Computed values

[DD-PBE0 on HSE06 geometries] baddeleyite-type HfO2, Ta_Hf–Zr_Hf pair, charge 0, spin 1/2, about C1 symmetry, nucleus: Hf with 7 O at 2.04 to 2.25 Å, 3.42 Å from the atom with the most spin: spin-up minus spin-down electron count in the atom's Voronoi cell = 0.009 electrons
[r2SCAN on HSE06 geometries] diamond cubic Si [Fd-3m], Zn on Si's site next to interstitial Cr, charge -1, spin 5/2, about C3v symmetry, nucleus: Si with 4 Si at 2.36 Å, 4.59 Å from the atom with the most spin, mean of 3 alike: spin-up minus spin-down electron count in the atom's Voronoi cell = 0.009 electrons
[r2SCAN on HSE06 geometries] 4H-SiC [P6_3mc], Al_Si–Sc_Si pair, 4H polytype, charge -1, spin 1/2, on the hexagonal site of Si and the quasi-cubic site of Si, about Cs symmetry, nucleus: Si with 4 C at 1.87 to 1.89 Å, 4.5 Å from the atom with the most spin, mean of 2 alike: spin-up minus spin-down electron count in the atom's Voronoi cell = 0.009 electrons